Crystal & Space group & Method & Largest atomic moment [μB] & Magnetisation [T] & Lead of parallel spins over the best other order [meV per magnetic atom] \\
\hline
Mn$_2$O$_8$Sr$_3$ & Imm2, No. 44 & r²SCAN+U & 1.73 & 0.25 & 1 \\
MnMoN$_2$ & Pca2$_1$, No. 29 & DFT (r2SCAN) & 3.44 & 0.00 & -393 \\